According to GGA-PBEsol, a neutral Zn vacancy (site 2 of 3) in MgZn7O8 (space group I-42m) (32-atom cell, from the pure elements) has a formation energy of 5.60 eV.
At the TM level, a neutral Pt-on-Sn antisite in La2Pt3Sn (space group P63/mmc) (36-atom supercell, elemental reference states) (remark: doubtful: it includes the strain energy of another functional's geometry) shows a formation energy of 0.71 eV.
According to PET-MAD-S 1.6 (machine-learned potential), a neutral Si vacancy (site 1 of 10) in SnSi5 (space group P1) (36-atom cell, Sn-rich) has a formation energy of 2.51 eV.
At the PET-OMAD-S (machine-learned potential) level, a neutral vacancy on the Nb sublattice (site 4 of 5) in TaNb14Mo (space group P4/mmm) (32-atom supercell, elemental reference states) shows a formation energy of 2.51 eV.
At the SevenNet-l3i5 (machine-learned potential) level, a neutral I vacancy in EuBrI (space group Pnma) (24-atom cell, from the pure elements) shows a formation energy of 1.68 eV.
According to WC, a neutral F vacancy in a sheet of ZrP2O6F2 (33-atom cell, from the pure elements) (remark: doubtful: it includes the strain energy of another functional's geometry) has a formation energy of 5.16 eV.
According to AM05, a neutral Al-on-Ga antisite (next to 4 As) in Ga2Al3As3Sb2 (space group Imm2) (30-atom supercell, elemental reference states) (remark: doubtful: it includes the strain energy of another functional's geometry) has a formation energy of -0.14 eV.
According to r²SCAN, a neutral vacancy on the Au sublattice in La2AuAl6Ge4 (space group R-3m) (52-atom supercell, elemental reference states) has a formation energy of 3.22 eV.
According to GGA-PBEsol, a neutral Pd-on-Al antisite in BaPd2Al (space group R-3m) (52-atom supercell, elemental reference states) has a formation energy of 0.99 eV.
According to PET-OMat-S+D3(BJ) (machine-learned potential), a neutral S-on-Se antisite in Y2SSeH2 (space group P-3m1) (54-atom supercell, elemental reference states) has a formation energy of -0.48 eV.
According to r2SCAN+D3(BJ)-ATM+SOC, a neutral vacancy on the Sb sublattice (next to 2 Al and 2 In) in In3Al2AsSb4 (space group C2) (30-atom supercell, elemental reference states) (remark: doubtful: it includes the strain energy of another functional's geometry) has a formation energy of 3.38 eV.
At the r2SCAN+SOC level, a neutral Ti-on-Ta antisite in Ti3TaWC5 (space group R3m) (40-atom cell, from the pure elements) shows a formation energy of -0.67 eV.
According to SCAN+rVV10, a neutral vacancy on the K sublattice (12-fold site) in Ruddlesden-Popper K3Cu2F7 (24-atom supercell, elemental reference states) (remark: doubtful: it includes the strain energy of another functional's geometry) has a formation energy of 4.61 eV.
At the r2SCAN+D3(BJ) level, neutral H in an interstitial position in BaScCuTe3 (space group Cmcm) (36-atom supercell, elemental reference states) shows a formation energy of 1.49 eV.
According to LDA, a neutral C vacancy in Ba2IrAgC (space group P4/mmm) (30-atom cell, from the pure elements) has a formation energy of 0.91 eV.
At the HSE level, a neutral vacancy on the Zr sublattice in ZrNbB2 (space group Amm2) (28-atom supercell, elemental reference states) (remark: doubtful: it includes the strain energy of another functional's geometry) shows a formation energy of 5.80 eV.